Computed values

Compound	Symmetry	Functional	Mean atomic volume [Å³ per atom]
orthorhombic VSI	Pnma	r²SCAN+rVV10	25.6